Compound	Case	Theory	Remark	Result
polar o-phase (Pca21) ZrO2 (001) film with 8 layers of metal ions and vacuum on both sides	polar c axis, in-plane lattice parameters relaxed, as-cut surface areas, clean surfaces, faces labeled by the as-cut polarization	one-shot HSE06 on r2SCAN+rVV10 orbitals and geometries	not checked against measurements; the film left that phase as it relaxed, and what it became depends on the search	slab energy in excess of the bulk crystal divided by the total area of both surfaces 1.019 J m-2; excess energy over the monoclinic bulk crystal (space group P21/c) 274.6 meV per cation
an O vacancy with added 2 H near the interface of amorphous Al2O3 on bixbyite In2O3(001)	7.3 Å into the bixbyite In2O3 from interface 1	TASK	one site in one model; a metastable level in HSE06; the passivant doesn't stay bonded at the defect; an unsure charge correction; the same calculation in HSE06 missed its lab check	+4/+3 ionization level above the VBM of bixbyite In2O3 2.18 eV